First-principles data

## amorphous InGaZnO4 cooled from the melt at 270 K/ps, nearest metal to an H on metal at interstitial H (charge -1)
r²SCAN ΔSCF results
remark: not checked against measurements; a learned potential made the glass; without the cell's charged background, about 0.2 eV higher per unit of positive charge; some sites aren't minima in HSE06; some sites include a lasting rearrangement of the glass; most sites probably have a lower form
average Zn 2p binding energy shift for 14 sites occupied by Zn, with respect to the Zn average in the defect-free film: 0.03 eV
Zn 2p CLS (min. of 14 Zn sites, site BE minus average Zn BE in the defect-free film): -0.68 eV
highest zinc 2p binding-energy shift among the 14 sites occupied by zinc, with that element's mean in the defect-free film taken as zero: 0.60 eV
Zn 2p core-level binding energy shift relative to the Zn average in the defect-free film, averaged over the 9 sites bonded to 3 O and 1 H: -0.05 eV
Zn 2p core-level binding energy shift relative to the Zn average in the defect-free film, averaged over the 4 sites bonded to 4 O and 1 H: 0.12 eV